DFT results

At the LAK on r²SCAN geometries level, an O atom (of a hydroxyl; neighbours Zn at 2.07 Å (which has 5 O), In at 2.09 Å (4 O); H at 0.968 Å; 0.97 Å from the defect) at an O vacancy holding two H (charge +2; as one H on metal and a hydroxyl; the missing O was bonded to 2 In, 1 Ga and 1 Zn; nearest metals Zn at 2.0 Å, Ga at 2.1 Å, In at 2.6 Å, In at 2.7 Å and Ga at 3.3 Å) in amorphous InGaZnO4 of low density (4.75 g/cm³) (remark: such values missed their lab check; a learned potential made the glass) shows a C_Q(¹⁷O) of 7.44 MHz and an asymmetry parameter of the nuclear quadrupole interaction of 0.71.
At the r²SCAN+rVV10 level, a C atom (in C2H5S; bonded to 3 H and C) of reacted EtSH (split into C2H5S (on N and Si) and H (on Si)) on pristine β-Si3N4(0001) (adsorbed at an areal density of 0.67/nm²) (remark: the surface is metastable, as it has a lower form; other products may be lower) shows a d_C-H of 1.09 Å, a bond length d(C-C) of 1.51 Å and a z − z(top heavy atom of the adsorbate-free surface) of 2.4 Å.
At the r²SCAN+rVV10 level, HF-adsorbed α-quartz SiO2(0001) (3.5 molecules/nm², initially bare with Si–O–Si termination) (1.44 nm² surface cell) (remark: a rebuilt layer, which a real surface needn't reach) shows a change in the vacuum level from the unmodified surface, with potentials aligned deep in the slab of -0.36 eV.
At the r²SCAN on r²SCAN+rVV10 geometries level, a Cl atom (in Cl2Si; bonded to Si) of reacted Si2Cl6 (split into ClSi (on W), Cl2Si (on W) and 3 × Cl (on W)) on pristine tungsten (110) substrate (adsorbed at an areal density of 0.88/nm²) (remark: other products may be lower) shows a Cl Bader charge (ground state) of -0.74 e, a Bader charge of Cl with the core hole (hole charge included) of -0.06 e and a screening electrons gained by the adsorbate with the core hole (Bader count, which overstates charge transfer) of 0.89.
At the r²SCAN ΔSCF on HSE06 geometries level, an O atom (bonded to 2 Si at 1.61 to 1.63 Å with an angle of 126°; 3.3 Å from the defect's centre; 5.4 Å into the amorphous Si4O5N2 from the interface) at a Si dangling bond (backed by two N and one O) with added F (charge 0; 2.4 Å into the amorphous Si4O5N2 from the interface) in a stack of Si4O5N2 on Si(001) (remark: atoms' shifts narrowly missed their lab check; one small model of the interface) shows an O 1s BE shift vs. the same atom without the defect of -0.10 eV.
At the RPBE ΔSCF on r²SCAN+rVV10 geometries level, a surface Al atom (bonded to 6 Ru and 2 Al, and to F of the adsorbate; 0.2 Å above the adsorbate-free surface's top heavy atom; one of 2 alike) beside intact adsorbed SiF4 on bare RuAl(110) (coverage 1.00 per nm²) (remark: its lab check passed, but had no case like this; partly dissociated, with a bond stretched by over 18%; at best metastable, as a reacted form is lower) shows a binding energy offset of the aluminum 2p3/2 photoemission peak from the substrate's own peak of 0.74 eV.
At the harmonic transition-state theory on rev-vdW-DF2 level, the reaction C2H5* → CH3CH* + H* on Si-terminated ZrSi2(021) (axes c < a < b) (remark: this method missed its lab check on barriers) shows a log10(k1/s⁻¹), forward step, T = 200 °C of 3.2, a log10(k1/s⁻¹), forward step, T = 300 °C of 4.9, a log10(k1/s⁻¹), forward step, T = 400 °C of 6.1 and a lg(k_rev/s⁻¹) at 300 °C, site-normalised, unit coverages of 6.9.
At the HSE06 + transition-state theory with r²SCAN prefactors level, V_O in a-In-Zn-O (In:Zn = 1:1) (162-atom model no. 1) (remark: a learned potential made the glass; not checked against measurements; corrected for the glass's own relaxation) shows an activation energy of the defect diffusion coefficient, charge +2, 100–400 °C of 1.09 eV and a log10 D0 (cm²/s), q = +2, 100–400 °C of -1.6.
At the r²SCAN on r²SCAN+rVV10 geometries level, a free-standing (001) film of 12 cation layers cut from polar orthorhombic (Pca21) Hf0.5Zr0.5O2 (polar axis c, Hf and Zr in alternate planes, bare, faces named by its polarization as cut) (remark: not checked against measurements) shows an E(parent bulk) − E(monoclinic P21/c bulk) of 55.3 meV per cation.
At the DFT (r2SCAN) level, a Ga atom (bonded to 4 O; 2.23 Å from the defect) at interstitial H (charge -1; as H on metal; nearest metals In at 1.8 Å, Ga at 2.2 Å, Ga at 2.7 Å, Zn at 3.1 Å and In at 3.1 Å) in amorphous indium gallium zinc oxide with an atomic ratio of In:Ga:Zn = 1:2:1 (remark: such values missed their lab check; a learned potential made the glass; usually not the lowest form at this charge) shows a ⁷¹Ga QCC (C_Q) of 17.4 MHz and an asymmetry parameter of the nuclear quadrupole interaction of 0.49.
At the r²SCAN+rVV10 level, B-doped wurtzite GaN with B on 8.33% of cation sites ((0001) growth plane, +1% biaxial strain, disorder represented by a single quasi-random Ga44B4N48 supercell) (remark: not checked against measurements) shows an a lattice parameter of 3.156 Å and a c-axis lattice constant of 5.068 Å.
At the DFT (r2SCAN) level, Au(C) in TaC (Fm-3m) (rich limits from the elemental reference phases or the onset of spontaneous vacancy formation, neglecting secondary compound phases) (remark: not checked against measurements) shows a heat of solution of bulk gold at the Ta-rich limit of 4.93 eV and a heat of solution of bulk gold at the C-rich limit of 5.56 eV.
At the ωB97M-V/SMD//B3LYP-D4 with no outer waters level, the aqueous equilibrium [In(H2O)6]³⁺ + C3H3NS ⇌ [In(C3H3NS)(H2O)5]³⁺ + H2O (ligand, in any protonation state: thiazole) (remark: this method missed its lab check; the method's mean absolute error on like measurements is 8.1 log units) shows a log10 of the complex formation constant at 25 °C of 2.1 and a standard Gibbs free energy change for the reaction at 25 °C of -11.9 kJ mol⁻¹.
At the DFT (r2SCAN) level, a free-standing wire, 0.78 nm across and running along [111], of Al3Sc (Pm-3m) (20 atoms per unit cell, composition Al15Sc5, T = 300 K, transport along the wire axis) (remark: not checked against measurements; magnetic here, unlike the bulk, perhaps spuriously; another spin state competes) shows a ballistic conductance G with a rigid -0.2 eV shift of the Fermi level of 2.28 G₀, a ballistic conductance G with a rigid -0.1 eV shift of the Fermi level of 1.49 G₀, a ballistic conductance G with a rigid +0.1 eV shift of the Fermi level of 1.89 G₀ and a ballistic conductance G with a rigid +0.2 eV shift of the Fermi level of 1.58 G₀.
At the rev-vdW-DF2//r²SCAN+rVV10 level, an inhibitor layer of 2,2,6,6-tetramethyl-3,5-heptanedione (enol) (bound by Hthd + OH* → C11H19O2* + H2O) on a-Al2O3 with a surface OH coverage of 7.2 per nm² (1.11 nm² supercell) (remark: r2SCAN+rVV10 missed its lab check on layers' densities and losses; one patch of a glass that a learned potential made; the slab has a lower form) shows a stepwise reaction energy per added molecule for a coverage increase from 0 to 0.9 molecules/nm² of -0.76 eV, a stepwise reaction energy per added molecule for a coverage increase from 0.9 to 1.8 molecules/nm² of -0.73 eV and a stepwise reaction energy per added molecule for a coverage increase from 1.8 to 2.7 molecules/nm² of 3.52 eV.
At the optB88-vdW//rev-vdW-DF2 level, Ti(N(CH3)2)2(ads) on Al3Ti(110) (Al termination) (remark: the same calculation in rev-vdW-DF2 missed its lab check) shows a formation energy taking Ti(s), CH4(g), NH3(g) and H2(g) as the reference states of 1.10 eV.